DFT results

monoclinic Ni3Pt4RuSi4 (space group Pm, No. 6) by SevenNet-0 (machine-learned potential) (remark: without LO-TO splitting) => top optical phonon 392 cm⁻¹